Calculated properties

Compound; Case; Method; Remark; Result
gas-phase reaction BiCl2(OEt) → BiCl2 + OEt; -; a collision-limit estimate on ωB97M(2)//PBE0-D3(BJ); not checked against measurements; "upper bound on log10(k∞/s⁻¹) at 200 °C -9.4; upper bound on log10(k∞/s⁻¹) at 300 °C -4.3; upper bound on log10(k∞/s⁻¹) at 400 °C -0.7"
gas-phase dissociation TeMeBr⁻ → TeMe⁻ + Br; -; ωB97M-V//ωB97X-D3(BJ); not checked against measurements; 0 K dissociation energy 2.06 eV
amorphous InGaZnO4; "In atom (bonded to 6 O; 3.49 Å from the defect) at an O vacancy holding one H (charge +1; as H on metal; the missing O was bonded to 1 In, 1 Ga and 2 Zn; nearest metals Ga at 1.9 Å, In at 2.3 Å, Zn at 2.6 Å, Zn at 3.1 Å and In at 3.6 Å)"; r²SCAN; "such values missed their lab check, which had only other elements; a learned potential made the glass; includes a lasting rearrangement of the glass"; "indium-115 quadrupolar coupling C_Q -176 MHz; asymmetry η_Q of the quadrupole coupling tensor 0.33"
hydrogenated amorphous Si network (H12Si108) in which 10% of the atoms are H; reaction Si-H + H2O → Si-OH + H2 of one molecule with one Si-H bond, at one 1.49 Å bond picked as typical, with the attacked Si bonded to H at 1.49, H at 1.49, Si at 2.30 and Si at 2.30 Å, and the leaving H to 1 Si; r²SCAN+rVV10; "this method missed its lab check on reaction energies; a learned potential made the glass; some cells of the glass have a lower form"; E_products − E_reactants (free molecule and empty glass as reactants, byproduct removed to the gas phase) -0.52 eV
(Zn, Hf)-codoped w-GaN with Zn on 16.7% and Hf on 16.7% of cation sites; (0001) growth plane, -2% biaxial strain, disorder represented by a single quasi-random Ga32Zn8Hf8N48 supercell; r²SCAN; the same calculation in r2SCAN+rVV10 missed its lab check; "ε_∞ perpendicular to c 5.83; electronic dielectric constant along [0001] 6.09"
amorphous SiO2 with 4.1 OH/nm²; full inhibitor layer of ethanol (bound by EtOH + OH* → C2H5O* + H2O), 1.45 nm² slab cell, inhibitor loading 3.4 molecules/nm²; ωB97M-V//r²SCAN+rVV10; "r2SCAN+rVV10 missed its lab check on layers' densities and losses; one patch of a glass that a learned potential made; the slab has a lower form; this layer may not form"; "reaction energy per molecule, averaged over the layer -0.16 eV; ΔE_r of re-attaching the weakest-held molecule -0.04 eV"
second transition state in the aqueous cleavage of the Si-N bond of Si(OSi(OH)3)(OH)2-NHSiH3 (a cluster model of nitride with silica on it) by HF2⁻; "3 further explicit waters, etchant at 1 mol/L, associative path; at this point: 2 H transfers"; ωB97M-V/SMD//B3LYP-D4; -; "bond order (Wiberg) of the Si–N linkage to the departing fragment 0.61; IAO-derived charge of the silicon center 1.87 e; charge of the departing N atom in the intrinsic atomic orbital basis -1.09 e"
AlN:Sc (4.17 cat%), layered hexagonal structure with the layers fixed flat; σ = 0, single SQS configuration, Al46Sc2N48; r²SCAN+rVV10; -; "average Bader charge of Al 2.53 e; average Bader charge of Sc 1.88 e; average Bader charge of N -2.50 e"